DFT results

Calculations on cubic ZrCu$_2$Ge (space group Fm$\bar{3}$m) with PET-OMAD-S (machine-learned potential) yield an elastic constant C$_{11}$ of 94.55 GPa, an elastic constant C$_{12}$ of 135.9 GPa and an elastic constant C$_{44}$ of 1.57 GPa. With BEEF-vdW, we obtain for TeAsF (space group P3m1) an elastic constant C$_{11}$ of -96.30 GPa, an elastic constant C$_{12}$ of 204.9 GPa, an elastic constant C$_{13}$ of 12.43 GPa, an elastic constant C$_{33}$ of 18.55 GPa and an elastic constant C$_{44}$ of 7.65 GPa. With PET-MAD-S 1.6 (machine-learned potential), we obtain for cubic RbRaF$_6$ (space group Pm$\bar{3}$) an elastic constant C$_{11}$ of 34.52 GPa, an elastic constant C$_{12}$ of 42.64 GPa and an elastic constant C$_{44}$ of 29.86 GPa. Calculations on tetragonal Rh$_2$PtAl$_3$ (space group P4/mmm) with PET-OMAD-S (machine-learned potential) (remark: doubtful: the cell is unstable against strain in DFT) yield an elastic constant C$_{11}$ of 201.2 GPa, an elastic constant C$_{12}$ of 204.7 GPa, an elastic constant C$_{13}$ of 156.2 GPa, an elastic constant C$_{33}$ of 283.8 GPa and an elastic constant C$_{44}$ of 103.6 GPa. Calculations on rhombohedral RaAlInBr$_6$ (space group R3) with rVV10 yield an elastic constant C$_{11}$ of 14.83 GPa, an elastic constant C$_{12}$ of 7.44 GPa, an elastic constant C$_{13}$ of 5.65 GPa, an elastic constant C$_{33}$ of 19.58 GPa, an elastic constant C$_{44}$ of 3.49 GPa and a Γ-point frequency of the computational cell's topmost phonon branch of 355.7 cm⁻¹. Calculations on Co4FeNi3 (space group Im-3m) with SevenNet-l3i5 (machine-learned potential) (remark: doubtful: the cell is unstable against strain in DFT) yield an elastic constant C$_{11}$ of 104.1 GPa, an elastic constant C$_{12}$ of 178.7 GPa and an elastic constant C$_{44}$ of 159.4 GPa. Calculations on ZrTaW2Ge2 (space group P4mm) with DFT (PBEsol) (remark: doubtful: the cell is unstable against strain in DFT) yield an elastic constant C$_{11}$ of 205.7 GPa, an elastic constant C$_{12}$ of 277.5 GPa, an elastic constant C$_{13}$ of 129.8 GPa, an elastic constant C$_{33}$ of 376.5 GPa and an elastic constant C$_{44}$ of 73.71 GPa. Calculations on rhombohedral LaInS$_2$ (space group R$\bar{3}$m) with PET-MAD-S 1.6 (machine-learned potential) yield an elastic constant C$_{11}$ of 50.87 GPa, an elastic constant C$_{12}$ of 12.31 GPa, an elastic constant C$_{13}$ of 19.92 GPa, an elastic constant C$_{33}$ of 116.8 GPa and an elastic constant C$_{44}$ of -6.18 GPa. With PET-OMat-S (machine-learned potential), we obtain for AuCuSb (space group F-43m) an elastic constant C$_{11}$ of 75.20 GPa, an elastic constant C$_{12}$ of 88.92 GPa and an elastic constant C$_{44}$ of -6.95 GPa. With SevenNet-l3i5 (machine-learned potential), we obtain for cubic TiOsAl$_2$ (space group F$\bar{4}$3m) an elastic constant C$_{11}$ of 147.3 GPa, an elastic constant C$_{12}$ of 212.6 GPa and an elastic constant C$_{44}$ of 81.68 GPa. With DFT (PBEsol), we obtain for hexagonal Ti$_5$Nb (space group P$\bar{6}$2m) (remark: doubtful: the cell is unstable against strain in DFT) an elastic constant C$_{11}$ of -203.5 GPa, an elastic constant C$_{12}$ of 482.5 GPa, an elastic constant C$_{13}$ of 96.11 GPa, an elastic constant C$_{33}$ of 205.8 GPa and an elastic constant C$_{44}$ of 18.49 GPa. With PET-OMat-S (machine-learned potential), we obtain for tetragonal HfNbIn (space group I4mm) (remark: doubtful: the cell is unstable against strain in DFT) an elastic constant C$_{11}$ of 135.3 GPa, an elastic constant C$_{12}$ of 140.2 GPa, an elastic constant C$_{13}$ of 84.01 GPa, an elastic constant C$_{33}$ of 158.2 GPa and an elastic constant C$_{44}$ of 76.09 GPa. With PET-OMAD-S (machine-learned potential), we obtain for HfIrAuSn (space group I-4m2) (remark: doubtful: the cell is unstable against strain in DFT) an elastic constant C$_{11}$ of 195.3 GPa, an elastic constant C$_{12}$ of 128.0 GPa, an elastic constant C$_{13}$ of 169.9 GPa, an elastic constant C$_{33}$ of 196.3 GPa and an elastic constant C$_{44}$ of 51.48 GPa. Calculations on AlPt2Zn2Ga2 (space group R-3m) with DFT (PBEsol) (remark: doubtful: the cell is unstable against strain in DFT) yield an elastic constant C$_{11}$ of -22.22 GPa, an elastic constant C$_{12}$ of 397.4 GPa, an elastic constant C$_{13}$ of 66.87 GPa, an elastic constant C$_{33}$ of 175.3 GPa and an elastic constant C$_{44}$ of -136.2 GPa. Calculations on tetragonal TiZrW$_2$Si$_2$ (space group I4mm) with MACE-MPA-0 (machine-learned potential) yield an elastic constant C$_{11}$ of 251.1 GPa, an elastic constant C$_{12}$ of 256.4 GPa, an elastic constant C$_{13}$ of 145.2 GPa, an elastic constant C$_{33}$ of 345.6 GPa and an elastic constant C$_{44}$ of 93.61 GPa. Calculations on Rb2MgSiTe4 (space group I-42m) with MACE-MPA-0 (machine-learned potential) yield an elastic constant C$_{11}$ of 19.95 GPa, an elastic constant C$_{12}$ of 9.33 GPa, an elastic constant C$_{13}$ of 5.32 GPa, an elastic constant C$_{33}$ of 51.02 GPa and an elastic constant C$_{44}$ of -3.68 GPa. Calculations on scheelite LuNbO$_4$ (space group I4$_1$/a) with DFT (PBEsol) (remark: doubtful: the cell is unstable against strain in DFT) yield an elastic constant C$_{11}$ of 281.9 GPa, an elastic constant C$_{12}$ of 131.0 GPa, an elastic constant C$_{13}$ of 73.02 GPa, an elastic constant C$_{33}$ of 229.5 GPa and an elastic constant C$_{44}$ of 32.95 GPa. Calculations on YVSe4 (space group I41/amd) with PET-OMAD-S (machine-learned potential) yield an elastic constant C$_{11}$ of 86.42 GPa, an elastic constant C$_{12}$ of 21.19 GPa, an elastic constant C$_{13}$ of 36.09 GPa, an elastic constant C$_{33}$ of 96.02 GPa and an elastic constant C$_{44}$ of 16.26 GPa. Calculations on cubic ScPtRhIn (space group F$\bar{4}$3m) with DFT (PBEsol) (remark: doubtful: the cell is unstable against strain in DFT) yield an elastic constant C$_{11}$ of 131.0 GPa, an elastic constant C$_{12}$ of 182.1 GPa and an elastic constant C$_{44}$ of 82.14 GPa. Calculations on cubic BaSrCdMoO$_6$ (space group F$\bar{4}$3m) with vdW-DF-C09 yield an elastic constant C$_{11}$ of 249.6 GPa, an elastic constant C$_{12}$ of 84.92 GPa and an elastic constant C$_{44}$ of -8.86 GPa. Calculations on tetragonal LaHf$_2$In$_3$ (space group P4/mmm) with DFT (PBEsol) (remark: doubtful: the cell is unstable against strain in DFT) yield an elastic constant C$_{11}$ of 53.96 GPa, an elastic constant C$_{12}$ of 115.9 GPa, an elastic constant C$_{13}$ of 69.34 GPa, an elastic constant C$_{33}$ of 106.5 GPa and an elastic constant C$_{44}$ of 46.67 GPa. With PET-MAD-S 1.6 (machine-learned potential), we obtain for cubic BaTiF$_6$ (space group Fm$\bar{3}$m) an elastic constant C$_{11}$ of 105.4 GPa, an elastic constant C$_{12}$ of 18.31 GPa and an elastic constant C$_{44}$ of -0.18 GPa. Calculations on trigonal GaSc$_3$N$_3$As (space group P3m1) with HSE12s (remark: doubtful: the cell is unstable against strain in DFT) yield an elastic constant C$_{11}$ of 175.7 GPa, an elastic constant C$_{12}$ of 85.04 GPa, an elastic constant C$_{13}$ of 99.12 GPa, an elastic constant C$_{33}$ of 170.6 GPa and an elastic constant C$_{44}$ of -34.53 GPa. With SevenNet-0 (machine-learned potential), we obtain for cubic InNbF$_6$ (space group Fm$\bar{3}$m) an elastic constant C$_{11}$ of 38.84 GPa, an elastic constant C$_{12}$ of 5.20 GPa and an elastic constant C$_{44}$ of 0.18 GPa. Calculations on Sc2ZrO (space group P63/mmc) with SevenNet-0 (machine-learned potential) (remark: doubtful: it relaxed to a cell whose proportions differ from the given one's by over 8%) yield an elastic constant C$_{11}$ of 49.86 GPa, an elastic constant C$_{12}$ of 361.9 GPa, an elastic constant C$_{13}$ of 86.20 GPa, an elastic constant C$_{33}$ of 150.6 GPa and an elastic constant C$_{44}$ of 17.82 GPa. With EAM (force field), we obtain for Pt2CuAl3 (space group P-3m1) an elastic constant C$_{11}$ of 99.08 GPa, an elastic constant C$_{12}$ of 80.25 GPa, an elastic constant C$_{13}$ of 61.07 GPa, an elastic constant C$_{33}$ of 161.9 GPa and an elastic constant C$_{44}$ of -11.77 GPa. Calculations on rhombohedral NaIrF$_6$ (space group R$\bar{3}$m) with DFT (PBEsol) (remark: doubtful: the cell is unstable against strain in DFT) yield an elastic constant C$_{11}$ of 0.34 GPa, an elastic constant C$_{12}$ of 46.85 GPa, an elastic constant C$_{13}$ of 15.98 GPa, an elastic constant C$_{33}$ of 35.64 GPa and an elastic constant C$_{44}$ of 0.72 GPa. With DFT-LDA, we obtain for trigonal CdGe$_2$SeTe$_2$ (space group P3m1) (remark: doubtful: the cell is unstable against strain in DFT) an elastic constant C$_{11}$ of 94.39 GPa, an elastic constant C$_{12}$ of 38.31 GPa, an elastic constant C$_{13}$ of 34.74 GPa, an elastic constant C$_{33}$ of 68.40 GPa and an elastic constant C$_{44}$ of 0.55 GPa. Calculations on tetragonal ZrNbAs (space group P4/nmm) with DFT (PBEsol) (remark: doubtful: the cell is unstable against strain in DFT) yield an elastic constant C$_{11}$ of 177.8 GPa, an elastic constant C$_{12}$ of 218.4 GPa, an elastic constant C$_{13}$ of 96.71 GPa, an elastic constant C$_{33}$ of 317.2 GPa and an elastic constant C$_{44}$ of 71.90 GPa. Calculations on hexagonal AgCu (space group P6$_3$/mmc) with PET-OMat-S (machine-learned potential) (remark: doubtful: the cell is unstable against strain in DFT) yield an elastic constant C$_{11}$ of 75.95 GPa, an elastic constant C$_{12}$ of 102.9 GPa, an elastic constant C$_{13}$ of 65.41 GPa, an elastic constant C$_{33}$ of 131.4 GPa and an elastic constant C$_{44}$ of 30.61 GPa. Calculations on rhombohedral NiZrF$_6$ (space group R$\bar{3}$) with SevenNet-0 (machine-learned potential) yield an elastic constant C$_{11}$ of 21.93 GPa, an elastic constant C$_{12}$ of -22.97 GPa, an elastic constant C$_{13}$ of 2.29 GPa, an elastic constant C$_{33}$ of 43.55 GPa and an elastic constant C$_{44}$ of 22.99 GPa. With DFT (PBEsol), we obtain for tetragonal BaSO$_4$ (space group I4$_1$/amd) an elastic constant C$_{11}$ of 102.3 GPa, an elastic constant C$_{12}$ of 10.25 GPa, an elastic constant C$_{13}$ of 42.81 GPa, an elastic constant C$_{33}$ of 176.2 GPa and an elastic constant C$_{44}$ of 20.35 GPa.